{"compound": "rhombohedral LaYAl2O6", "space_group": "R32, rhombohedral", "method": "mBJ", "theoretical maximum bandgap in the neighbourhood of the Fermi energy [eV]": 5.019, "theoretical HOMO-LUMO gap [eV]": 5.019}
{"compound": "rhombohedral BiFeO3", "space_group": "R3c", "method": "PBE0", "theoretical maximum bandgap in the neighbourhood of the Fermi energy [eV]": 4.086, "theoretical HOMO-LUMO gap [eV]": 4.086, "max. atomic spin moment ms [μ_B]": 4.130, "measured": "ordered moment = 3.75 μB (R3c, for Fe)"}
{"compound": "tetragonal ordered Na0.5K0.5Cl", "space_group": "P4/mmm, tetragonal", "system": "substitutional Te impurity at the Cl site (Te_Cl) (next to 2 K and 4 Na), 1 in 16", "method": "HSE06@PBE", "theoretical maximum bandgap in the neighbourhood of the Fermi energy [eV]": 2.842, "theoretical HOMO-LUMO gap [eV]": 1.414, "cell spin magnetic moment [μ_B]": 1, "max. atomic spin moment ms [μ_B]": 0.360}
{"compound": "tetragonal stannous fluoride", "space_group": "P41212, tetragonal", "method": "PBE0@PBE", "theoretical maximum bandgap in the neighbourhood of the Fermi energy [eV]": 4.857, "theoretical HOMO-LUMO gap [eV]": 4.857}